BaNiF4 (Cmc21), -1.5% uniaxial strain along [100] / vdW-DF / calculated band gap 1.2 eV
HTlO2 (Pa-3) / HSE06 / calculated band gap 0.7 eV
GaBN2 (R3m), at 10 GPa / PBEsol / calculated band gap 2.7 eV
SiO2 (I-4, tetragonal) / HSEsol / calculated band gap 7.5 eV; vs measured: SiO2 (phase not stated): band gap = 9.0 eV (indirect)
InSn (C2/m, monoclinic) / PBE / calculated band gap 0.0 eV; vs measured: InSn (phase not stated): band gap = 0 eV (a metal, no gap)
cubic perovskite CsPbF3 / SCAN / calculated band gap 3.0 eV
PtIr3Ge4 (Pm) / rSCAN / calculated band gap 0.0 eV
AuCl, nanosheet, isotropic in-plane strain of -0.5% / HSE06 / calculated band gap 3.4 eV